Within DFT-LDA, Al2ZrSr2BaO9 (space group P-3m1) is found to have a mean atomic volume of 11.9 Å³ per atom. Within DFT-LDA, ZnMg4O5 (space group Immm) is found to have a mean atomic volume of 9.2 Å³ per atom. HfZr2Ti6CN2 (space group Cm) was studied in r2SCAN+D3(BJ)-ATM+SOC, where its mean atomic volume equals 15.1 Å³ per atom. Within r2SCAN+D3(BJ), AlGaTeS (space group P3m1) (-1.6% biaxial strain in the (0001) plane) is found to have a mean atomic volume of 25.4 Å³ per atom. Within mBEEF, NiCu2Ag2 (space group Cm) is found to have a mean atomic volume of 13.5 Å³ per atom. Within TM, ZrAl2MgO6 (space group P-3m1) is found to have a mean atomic volume of 10.6 Å³ per atom. Within DFT (r2SCAN), WNb2 (space group I4/mmm) is found to have a mean atomic volume of 17.2 Å³ per atom. Within SevenNet-l3i5 (machine-learned potential), Ru3NbSi2 (space group P4/mmm) is found to have a mean atomic volume of 14.1 Å³ per atom.